transition-state theory on optB88-vdW//r2SCAN+rVV10 gives the reaction HfCp(NMe2)3 → Hf(C5H5)(NMe2)2* + NMe2* (HfCp(NMe2)3 = (cyclopentadienyl)tris(dimethylamido)hafnium) at a full inhibitor layer of thiophene (bound by thiophene → C4H4S*; 2.7 per nm²) on bare W(110) (1.48 nm² cell, gas at 10 Pa) (remark: not checked against measurements; other bonds change too; with estimated vibrations) a log10 of the rate constant of the reaction from the adsorbed state in s⁻¹ (250 °C) of -3.5.

transition-state theory on optB88-vdW//r2SCAN+rVV10 gives the reaction SiH4 → SiH3* + H* (opening one of the surface's Si-Si bonds) on Cl-passivated Si(100)-2×1 with each dimer atom bonded to one Cl (A = 1.18 nm², P = 10 Pa) (remark: r2SCAN+rVV10 missed its lab check on sticking probabilities; with estimated vibrations) a log10 of the rate constant of the reaction from the adsorbed state in s⁻¹ (250 °C) of -11.4.

transition-state theory on HSE06-D3(BJ)//r2SCAN+rVV10 predicts that the reaction N-H* + MoCl5 → N-MoCl4* + HCl at a full inhibitor layer of CF3C2H4SH (bound by CF3C2H4SH + NH2* → C3H4SF3* + NH3; 3.4 per nm²) on amorphous Si3N4 with 4.3 NH2 and 4.3 NH per nm² (1.16 nm² cell, gas at 10 Pa) (remark: not checked against measurements; from a constrained structure, not a true saddle; its edge-sharing tetrahedra may be unusually reactive; one patch of a glass that a learned potential made; the slab has a lower form; with estimated vibrations) has a log10 of the rate constant of the reaction from the adsorbed state in s⁻¹ (400 °C) of 3.0.

transition-state theory on HSE06-D3(BJ)//r2SCAN+rVV10 predicts that the reaction [C11H19O2]* + MoCl5 → Cl* + [C11H19O2]MoCl4* at a full inhibitor layer of 2,2,6,6-tetramethyl-3,5-heptanedione (enol) (bound by Hthd + OH* → C11H19O2* + H2O; 1.4 per nm²), less one molecule per cell, on amorphous SiO2 with 4.1×10¹⁴ OH/cm² (A = 1.45 nm², P = 10 Pa) (remark: not checked against measurements; from a constrained structure, not a true saddle; one patch of a glass that a learned potential made; the slab has a lower form; with estimated vibrations) has a log10 of the rate constant of the reaction from the adsorbed state in s⁻¹ (400 °C) of -19.8.